Calculated properties

ordered ReSTe$_{0.75}$Se$_{0.25}$ [R3m, rhombohedral], +1% (0001) biaxial strain, out-of-plane dimension fixed | r2SCAN meta-GGA | mean distance to the nearest neighbour: 2.480 Å | shortest distance from Te to its first shell of neighbours: 2.816 Å | longest distance from Te to its first shell of neighbours: 2.817 Å
RhGeO$_4$ [Cmmm, orthorhombic], under uniaxial strain of +2% in the [010] direction, other dimensions fixed | r2SCAN meta-GGA | mean distance to the nearest neighbour: 1.909 Å | shortest distance from Rh to its first shell of neighbours: 1.959 Å | longest distance from Rh to its first shell of neighbours: 2.017 Å
ZrNbVN$_3$ [Cm, monoclinic], in the unit cell of TaNbVN$_3$ | r2SCAN meta-GGA | mean distance to the nearest neighbour: 2.109 Å | mean distance from the Zr site to its 6 nearest neighbours: 2.213 Å
B2 CoSi, under uniaxial strain of +1% in the [001] direction, other dimensions fixed | DFT (PBEsol) | mean distance to the nearest neighbour: 2.393 Å | shortest distance from Si to its first shell of neighbours: 2.393 Å | longest distance from Si to its first shell of neighbours: 2.393 Å
HfSn3S3Se5 [P3m1], +1.5% uniaxial strain along [11-20], other dimensions held | r2SCAN+D3(BJ) | mean distance to the nearest neighbour: 2.632 Å | shortest distance from Sn to its first shell of neighbours: 2.593 Å | longest distance from Sn to its first shell of neighbours: 2.704 Å
HfNbRuZn [I4/mmm, tetragonal], [001]–[110] shear strain: +2.25% | r2SCAN meta-GGA | mean distance to the nearest neighbour: 2.742 Å | shortest distance from Ru to its first shell of neighbours: 2.719 Å | longest distance from Ru to its first shell of neighbours: 2.785 Å
V$_3$Nb$_3$Pt$_2$ [Pmm2, orthorhombic], in the unit cell of Ta$_3$Nb$_3$Pt$_2$ | r2SCAN meta-GGA | mean distance to the nearest neighbour: 2.646 Å | mean distance from the V site to its 14 nearest neighbours: 2.999 Å
KAlGeO$_4$ [I$\bar{4}$, tetragonal], in the unit cell of KAlSiO$_4$ | r2SCAN meta-GGA | mean distance to the nearest neighbour: 1.866 Å | mean distance from the Ge site to its 4 nearest neighbours: 1.735 Å
AlLaZnIn$_2$ [I$\bar{4}$m2, tetragonal], in the unit cell of MgLaZnIn$_2$ | r2SCAN meta-GGA | mean distance to the nearest neighbour: 2.915 Å | mean distance from the Al site to its 4 nearest neighbours: 2.767 Å
Sr$_2$MnO$_2$F$_2$ [I4/mmm, tetragonal], in the unit cell of Sr$_2$CuO$_2$F$_2$ | r2SCAN meta-GGA | mean distance to the nearest neighbour: 2.246 Å | mean distance from the Mn site to its 4 nearest neighbours: 1.977 Å
NbAsP [C2/m], +2.4% shear strain between [001] and [010] | r2SCAN meta-GGA | mean distance to the nearest neighbour: 2.540 Å | shortest distance from As to its first shell of neighbours: 2.400 Å | longest distance from As to its first shell of neighbours: 2.791 Å
ordered Mg$_{0.25}$Cd$_{0.75}$S$_{0.75}$Se$_{0.25}$ [P3m1, trigonal], +2.4% (0001) biaxial strain, out-of-plane dimension fixed | r2SCAN meta-GGA | mean distance to the nearest neighbour: 2.580 Å | shortest distance from S to its first shell of neighbours: 2.552 Å | longest distance from S to its first shell of neighbours: 2.591 Å